First-principles data

Fm-3m ScB12(100) on Fm-3m SrO(100) / r2SCAN+rVV10 (remark: this method failed a lab check: work of separation) / work of separation 2.03 J/m²
Ti₂AlC(0001) [P6₃/mmc]/C(111) [Fd-3m] / r2SCAN+rVV10 with HSE06 band edges (remark: this method failed a lab check: a barrier's change between two metals on one substrate) / electron barrier 4.43 eV / hole barrier 0.872 eV
TiN(100) [Fm-3m]/CaSe(100) [Fm-3m] interface, fit 2 / r2SCAN+rVV10 (remark: this method failed a lab check: work of separation) / work of separation 0.586 J/m²
BaO(100) [Fm-3m]/As₂Te₃(001) [C2/m] heterojunction, fit 2 / r2SCAN+rVV10 with HSE06 band edges / valence offset (film less substrate) -1.03 eV / conduction offset (film less substrate) 1.53 eV
HfTe₂(0001) [P-3m1]/BaTe(100) [Fm-3m] / r2SCAN+rVV10 with HSE06 band edges (remark: this method failed a lab check: a barrier's change between two metals on one substrate) / electron barrier 1.90 eV / hole barrier 0.141 eV
AgCl(100) [Fm-3m]/NaHoS₂(10-14) [R-3m] interface / r2SCAN+rVV10 / work of separation 1.07 J/m² / shortest distance across 2.53 Å / interface dipole 0.778 eV
Cs3LiGe9 (space group P4) / r²SCAN / volume 38.2 Å³/atom
BN(0001) [P6₃/mmc]/GeSe(100) [Pnma] heterojunction / r2SCAN+rVV10 with HSE06 band edges / valence offset (film less substrate) -1.79 eV / conduction offset (film less substrate) 2.39 eV
InGaAs (In fraction 0.3125)/InAlP (In fraction 0.625) heterojunction on In₀.₂₅Ga₀.₇₅As(001) / HSE06 with spin–orbit coupling / hole barrier from the first layer into the second 0.664 eV / calculated first layer's gap 0.809 eV
Lu₂Hf₂Ti₂Ga₃N₃ (space group Cmc2₁, #36) / r²SCAN / bulk modulus 142 GPa
ZnS(110) [F-43m]/MoO₃(100) [Pnma] heterojunction / r2SCAN+rVV10 with HSE06 band edges / valence offset (film less substrate) 2.64 eV / conduction offset (film less substrate) 2.84 eV
InGaN (In fraction 0.125)/AlN heterojunction on GaN(0001) / HSE06 with spin–orbit coupling / electron barrier from the first layer into the second 1.72 eV / calculated first layer's gap 2.75 eV / calculated second layer's gap 5.08 eV
C2/m TiO(20-1) on Fm-3m MgO(100) / r2SCAN+rVV10 (remark: this method failed a lab check: work of separation) / work of separation 2.38 J/m²
CaF₂(111) [Fm-3m]/GaSe(0001) [P6₃/mmc] heterojunction, fit 2 / r2SCAN+rVV10 with HSE06 band edges / valence offset (film less substrate) -4.26 eV / conduction offset (film less substrate) 3.44 eV
MoO₃(100) [Pnma]/CdSe(11-20) [P6₃mc] heterojunction / r2SCAN+rVV10 with HSE06 band edges / valence offset (film less substrate) -2.51 eV / conduction offset (film less substrate) -0.764 eV
YSi₂(10-10) [P6/mmm]/SrTiO₃(100) [Pm-3m] interface, fit 4 / r2SCAN+rVV10 / shortest distance across 1.70 Å / interface dipole 0.530 eV